1. non-crystalline In-Zn oxide of metal composition In:Zn = 1:1, O atom (bonded to 2 In and 2 Zn; to 1 In and 2 Zn without the defect; 3.11 Å from the defect) at an O vacancy (charge 0; the missing O was bonded to 2 In and 2 Zn; nearest metals In at 1.4 Å, Zn at 1.7 Å, In at 2.6 Å, Zn at 2.7 Å and Zn at 3.0 Å): DFT (r2SCAN) (remark: not checked against measurements; a learned potential made the glass; it may ionize in a larger cell; with the core hole its sign may differ) initial-state O 1s binding-energy shift (relative to its element's mean in the defect-free film) 0.02 eV, initial-state O 1s binding-energy shift (relative to the same atom without the defect) -0.07 eV
2. wurtzite gallium nitride (space group P63mc, No. 186), substitutional mercury impurity at the gallium site (Hg_Ga), charge 0, spin 1/2, about Cs symmetry, nucleus: Hg with 4 N at 2.17 to 2.32 Å, part of the defect, 2.32 Å from the atom with the most spin: DD-PBE0 on HSE06 geometries (remark: the isotropic part lacks core polarization) isotropic ¹⁹⁹Hg hyperfine coupling a -1107 MHz, axial ¹⁹⁹Hg hyperfine coupling b (A∥ = a + 2b) 103 MHz
3. quartz-type germanium dioxide, silicon-yttrium pair (Si_Ge–Y_Ge), charge 0, spin 1/2, about C1 symmetry, nucleus: Ge with 4 O at 1.73 to 1.80 Å, 1.8 Å from the atom with the most spin: hybrid DFT (HSE06) (remark: a lower, rearranged state exists) quadrupole coupling eQVzz/h of ⁷³Ge -18.8 MHz, field-gradient asymmetry η 0.71, net spin on the atom (in its Voronoi cell) -0.008 electrons, net s spin on the atom (in its PAW sphere) -0.006 electrons, net p spin on the atom (in its PAW sphere) -0.014 electrons, net d spin on the atom (in its PAW sphere) 0.006 electrons
4. the reaction Al(CH3)2Cl* → Al(CH3)2* + Cl* on Al-terminated Al3Ti(110) precovered with 15.0 F per nm², 1.4 nm² cell: r2SCAN+rVV10//rev-vdW-DF2 (remark: the same calculation in rev-vdW-DF2 missed its lab check on clean surfaces' barriers; the surface itself rearranges; the layer rearranges into a higher form than its reference, and a lower one may exist; the layer has a lower arrangement that the search missed; may include a further rebuilding of the surface; only an estimate, as no saddle converged) activation barrier from the adsorbed reactant 0.00 eV
5. amorphous Ga2O3, Ga atom (bonded to 4 O; 3.27 Å from the defect) at an O vacancy holding one H (charge +1; as H on metal; the missing O was bonded to 3 Ga; nearest metals Ga at 2.0 Å, Ga at 2.0 Å, Ga at 2.2 Å, Ga at 3.1 Å and Ga at 3.3 Å): HSE06 on r2SCAN geometries (remark: such values missed their lab check; a learned potential made the glass) quadrupole coupling C_Q of ⁷¹Ga 17.1 MHz
6. hexagonal ruthenium (Ru) (space group P63/mmc, No. 194), Si_Ru + N_i defect complex, supercell size: 96 sites: RPBE on rescaled r2SCAN geometries (remark: not checked against measurements; the interaction reaches far, so further shells and periodic images may matter) binding energy (of the most stable configuration found, positive if they attract) 0.448 eV
7. bare α-Al2O3(1-102), ordered monolayer of the amine C6H7N (R-NH2 → RNH2*, R = phenyl), 4.11 molecules per nm², 2 per cell: rev-vdW-DF2 (remark: this kind of calculation missed its lab check; such tilts were far too large) mean tilt of the tails from the surface normal 37 degrees
8. the reaction Co(iPr-dad)2(g) + 2 SiH4(g) → CoSi2(s) + 4 CH3CCH(g) + 4 HCN(g) + 10 H2(g), iPr-dad: 1,4-diisopropyl-1,4-diazabutadiene: ωB97M(2) with measured sublimation enthalpies and rev-vdW-DF2's formation energy of the solid (remark: the same calculation in ωB97M-V missed its lab check) reaction enthalpy at 298 K 11.90 eV
9. bilayer of α-In2Se3-type Al2Te3 (fourfold side down) in AbBcA BaAcB stacking, stacking sequence read from the bottom up, capital letters denote anions: optB86b-vdW (remark: not checked against measurements; rough, as the gap is nearly or fully closed; sensitive to the choice of valence shells) interlayer spacing between the facing atomic planes 3.438 Å
10. unsupported 5-cation-layer Hf0.5Zr0.5O2 (101) slab cleaved from the tetragonal P42/nmc phase, 3.6 x 3.6 x 5.2 Å reference cell for hkl, interleaved Hf and Zr planes, top and bottom surfaces each with 1 H2O adsorbed per 45 Å² cell: r2SCAN on r2SCAN+rVV10 geometries (remark: the same calculation in r2SCAN+rVV10 missed its lab check; the bare film is only metastable) energy change from the bare film (per H2O taken up, negative if favorable) -1.708 eV
11. CH3C(O)CHCCH2 adsorbed on Al/Ru-terminated RuAl(110): rev-vdW-DF2 (remark: this method missed its lab check) adsorption energy (negative if bound) -3.30 eV, formation energy (against CH4(g), H2O(g) and H2(g)) 3.97 eV
12. amorphous Ga-Zn oxide (Ga:Zn = 1:1), Zn atom (with a share of the trapped electrons; neighbours O at 1.94, 2.01 and 2.16 Å; nearest metal Ga at 2.53 Å; 1.73 Å from the defect) at an O vacancy with one H 2.5 Å away (charge -1; as H on metal; the missing O was bonded to 1 Ga and 2 Zn; the metals nearest to the vacant site are Ga at 1.6 Å, Zn at 1.7 Å, Zn at 2.2 Å, Ga at 2.9 Å and Ga at 3.3 Å): DFT (r2SCAN) (remark: not checked against measurements; a learned potential made the glass; metals trap two of the electrons; without the cell's charged background, about 0.2 eV higher per unit of positive charge; with the core hole its sign may differ) initial-state Zn 1s binding-energy shift (relative to its element's mean in the defect-free film) 0.60 eV, initial-state Zn 1s binding-energy shift (relative to the same atom without the defect) 0.57 eV
13. c-indium oxide, aluminum-silicon pair (Al_In–Si_In), charge +1, C1 symmetry, local vibrational mode: the 3rd highest of 8 found about its light atoms, mainly a stretch of O-Si: DFT (r2SCAN) (remark: the structure may be metastable in r2SCAN; the defect has a further local mode, which wasn't calculated) share of the mode's kinetic energy (on an O 1.70 Å from the defect's Si) 0.60, share of the mode's kinetic energy (on the defect's Si) 0.29, angle of the motion from a ⟨111⟩ direction (for the defect's Si) 17 degrees
14. OOH adsorbed on Rh(111) already carrying 6.0 Cl adatoms per square nanometre, supercell area of 1.01 nm²: RPBE//rev-vdW-DF2 (remark: the same calculation in rev-vdW-DF2 missed its lab check on clean surfaces; an adsorbed state may be short-lived) formation energy (against H2O(g) and H2(g)) 4.15 eV
15. thermal ALD of iridium on Ir(111) with Ir(CH2CHCH2)(CO)3 as the precursor, followed by NH3 and then H2, doses: 10 Pa for 2 s then 100 Pa for 10 s then 100 Pa for 10 s, with 5 s purges: a mean-field microkinetic model on r2SCAN+rVV10//rev-vdW-DF2 (worse than guessing on published processes) (remark: this model missed its lab check; the model has no sink for the precursor's carbon, so any that stays limits growth; no sign that the precursor is stable; the window has gaps; near this end, growth that counts as self-limited may still rise with the dose) highest temperature of the ALD window (scanned from 50 to 400 °C) 300 °C
16. wurtzite AlN with 12.5% In and 12.5% Gd on the cation sublattice, zero stress, single Al36In6Gd6N48 SQS, homogeneous polarization switching via the nonpolar h-BN-like phase: r2SCAN+rVV10 (remark: 4f levels left out) volume per cation site (at the transition state) 22.69 Å³, c/a ratio (at the transition state) 1.296, calculated band gap (at the transition state) 2.28 eV
17. monoclinic hafnium oxide, calcium-tungsten pair (Ca_Hf–W_Hf), charge +1, spin 1/2, about C1 symmetry, nucleus: W with 7 O at 1.81 to 2.30 Å, part of the defect, 3.76 Å from the atom with the most spin: hybrid DFT (HSE06) (remark: transition-metal guests' couplings missed their lab check; this charge is never the stable one; the PAW potential made test molecules' isotropic parts too large; the isotropic part lacks core polarization; in a test radical the isotropic part was over 25% off the all-electron value) principal ¹⁸³W hyperfine value (smallest in size) -0.22 MHz, principal ¹⁸³W hyperfine value (middle in size) -0.34 MHz, principal ¹⁸³W hyperfine value (largest in size) -0.47 MHz
18. cubic tungsten (W) (space group Pm-3n, No. 223), hafnium diffusion by exchange with a vacancy, substituting for W, as a complex with a vacant W site: optB86b-vdW on r2SCAN geometries (remark: not checked against measurements) migration barrier (along [100]) 3.45 eV, upper bound on the migration barrier (in all three dimensions) 3.69 eV, top of the highest hop in which the guest moves (above the lowest guest-vacancy pair) 0.34 eV, solute-vacancy binding energy (positive if they attract) 0.54 eV
19. the reaction SiF3CH3* → SiF2CH3* + F* on Ni/Si-terminated NiSi(010) (axes b < a < c): rev-vdW-DF2 (remark: this method missed its lab check) activation barrier from the adsorbed reactant 0.78 eV, energy of the transition state relative to the gas-phase reactant 0.51 eV
20. •Ge≡Si3 dangling-bond center close to the SiO2/relaxed Si0.75Ge0.25(001) interface, 0.5 Å into the Si0.75Ge0.25 from interface 2, total charge 0, reaction: Ge• + H2O → Ge-OH + H: HISS (remark: one path at one site in one model; the released atom ends up bonded, not free; an end point may not be fully relaxed; not checked against measurements) energy of the transition state relative to the neutral dangling bond alone and H2O in the gas 1.27 eV, energy of the final state relative to the neutral dangling bond alone and H2O in the gas 0.40 eV
21. Al(C2H5)3* on Al-terminated θ-CuAl2(001) with 6.2 I* per nm² already present, supercell area of 1.46 nm²: optB88-vdW//rev-vdW-DF2 (remark: a rough estimate, and no saddle) energy to press the molecule through the layer, relative to the gas 0.93 eV
22. amorphous 5:1:3 indium-gallium-zinc oxide, In atom (with a share of the trapped electrons; neighbours O at 2.16, 2.24, 2.28, 2.31 and 2.34 Å; nearest metal In at 3.15 Å; 1.87 Å from the defect) at an O vacancy (charge 0; the missing O was bonded to 4 In; nearest metals In at 1.8 Å, In at 1.9 Å, In at 1.9 Å, In at 3.6 Å and In at 3.7 Å): LAK on r2SCAN geometries (remark: such values missed their lab check, which had only other elements; a learned potential made the glass) quadrupole coupling C_Q of ¹¹⁵In 124 MHz, field-gradient asymmetry η 0.75
23. inward B transport at the C54-TiSi2(131) surface terminated by both Si and Ti, axes a < b < c, 1.4 B atoms/nm², from its most stable site up to 2.15 Å deep to that 2.15 to 4.3 Å deep: BEEF-vdW on rescaled rev-vdW-DF2 geometries (remark: not checked against measurements; the saddle leads to a state with a displaced host atom) overall barrier (without zero-point energy) 1.23 eV
24. amorphous In-Zn oxide (In:Zn = 5:1), In atom (bonded to 5 O; 3.97 Å from the defect) (the lower in coupling of 2 such) at an O vacancy holding one H (charge +1; as H on metal; the missing O was bonded to 3 In and 1 Zn; nearest metals In at 1.8 Å, In at 2.0 Å, Zn at 2.2 Å, In at 2.4 Å and In at 3.4 Å): HSE06 on r2SCAN geometries (remark: such values missed their lab check, which had only other elements; a learned potential made the glass; includes a lasting rearrangement of the glass) quadrupole coupling C_Q of ¹¹⁵In -203 MHz
25. otherwise H-covered Si(001)-2×1 with rebonded SB steps, reaction GeCl4(g) → GeCl3* + Cl* (dissociative adsorption) at the two atoms of the upper terrace's last dimer (bare Si and bare Si), 4.73 nm² cell: HSE06-D3(BJ)//r2SCAN+rVV10 with a ωB97M-V cluster correction (remark: r2SCAN+rVV10 missed its lab check on barriers) activation barrier (from the adsorbed state) 0.24 eV, transition-state energy (relative to the separated reactants) -0.23 eV, reverse barrier 3.15 eV, overall barrier (largest rise from any state to a later one) 0.24 eV
26. bare α-quartz SiO2(0001), closed by siloxane bridges, surface O atom (bonded to 2 Si, and to Al of the adsorbate; 0.1 Å above the adsorbate-free surface's top heavy atom) beside intact adsorbed AlMe2(OiPr), surface concentration Γ = 0.70 nm⁻²: r2SCAN ΔSCF on r2SCAN+rVV10 geometries (remark: its lab check passed, but had no case like this) core-level O 1s binding energy (from the vacuum level of the adsorbate-free surface, calibrated to one measured line) 539.02 eV, core-level O 1s binding-energy shift (relative to the substrate's own line) 0.71 eV, initial-state part of the O 1s shift (relative to the substrate's own line) 0.85 eV, final-state (screening) part of the O 1s shift (relative to the substrate's own line) -0.14 eV
27. non-crystalline HfO2 layer over a non-crystalline Al2O3 underlayer, Al atom (bonded to 5 O at 1.84 to 1.93 Å; 4.0 Å from the defect's centre; 5.0 Å into the amorphous Al2O3 from the other interface) at interstitial H (charge +1; 4.9 Å into the amorphous Al2O3 from the interface) in a stack: HSE06 ΔSCF (remark: atoms' shifts narrowly missed their lab check; one small model of the interface; the frozen core made Al's shifts 12% off in test molecules) core-level Al 2p binding-energy shift (relative to the same atom without the defect) 0.73 eV
28. non-crystalline In-Ga oxide of metal composition In:Ga = 3:1, O atom (bonded to 3 In and 1 Ga at 1.95 to 2.24 Å), quenched sample no. 7, free of defects: LAK on r2SCAN geometries (remark: such values missed their lab check; a learned potential made the glass) quadrupole coupling C_Q of ¹⁷O 2.15 MHz
29. HfO2:(Ca,W) in the polar Pca2₁ phase, on 6.25% and 6.25% of cation sites respectively, zero pressure, one Hf28Ca2W2O64 SQS: DFT-LDA (remark: not checked against measurements) lattice constant a 5.183 Å, lattice constant b 4.986 Å, lattice constant c 5.009 Å
30. Se-doped In2O3 (Ia-3, 4.8×10²⁰ cm⁻³, 1.04% of O sites substituted), regularly spaced neutral dopants, constrained to the pristine r2SCAN cell, no SO coupling: LAK on r2SCAN geometries (remark: not checked against measurements) number of free carriers per dopant in the host's bands 0.00
31. α-In2Se3-type monolayer Ga2SSe2 (S-Ga-Se-Ga-Se, bottom to top), polar phase with the 4-coordinated metal on the bottom, coherent switching at fixed cell from the state with the 4-fold metal below and 6-fold above, s: path length over all atoms: r2SCAN+rVV10 (remark: not checked against measurements) energy relative to the start at s = 4.3 Å 31.6 meV per 5-atom cell
32. ZrO2 + 6.25 at.% Mg + 12.5 at.% Ta (cation basis), orthorhombic Pbca, antipolar, zero pressure, one Zr26Ta4Mg2O64 SQS: r2SCAN+rVV10 volume per cation site 33.10 Å³